Calculated properties

hydroxylated m-ZrO2(-111) with 4.5 bridging OH/nm², reaction [C2H5O]* + HfCl4 → Cl* + [C2H5O]HfCl3* at a full inhibitor layer of ethanol (bound by EtOH + OH* → C2H5O* + H2O; 4.5 per nm²), 1.33 nm² periodic slab model; optB88-vdW//r²SCAN+rVV10 (remark: not checked against measurements; in the adsorbed product the ligand only bridges to the surface; other bonds change too); ΔE_rxn (separated reactants → adsorbed products): -2.32 eV
gas-phase TaClBr3 fragmenting into TaBr3 and atomic chlorine; B2GP-PLYP-D3(BJ)//ωB97X-D3(BJ) (remark: not checked against measurements; a ground state's spin is unsure); dissociation energy at 0 K: 4.58 eV